First-principles data

double perovskite Sr2YbRuO6; r2SCAN shifted to the HSE06 gap; refractive index at long wavelengths: 2.23; electronic permittivity: 4.95; refractive index at 589 nm: 2.36; birefringence at long wavelengths: 0.018; birefringence at 589 nm: 0.029; onset of direct absorption at 1 per μm: 2.75 eV